Mo2Ta (I4/mmm); PBEsol; density of states N(E) averaged over approximately EF ± 0.2 eV: 0.429 states/eV per atom; average Fermi velocity: 7.965 10⁵ m/s; unscreened plasma energy averaged over polarisation directions: 7.180 eV; free-carrier plasma energy in the ab plane: 7.391 eV; intraband plasma energy for polarisation parallel to the c axis: 6.739 eV; product of resistivity and electron mean free path, averaged over directions: 8.685 10⁻¹⁶ Ω m²
PdTe2 (P-3m1), +1.2% biaxial strain in the (0001) plane; PBE; density of states N(E) averaged over approximately EF ± 0.2 eV: 0.500 states/eV per atom; average Fermi velocity: 6.148 10⁵ m/s; elastic strain energy: 2.513 meV per atom; mean in-plane stress σ∥ (positive = tensile): 1.261 GPa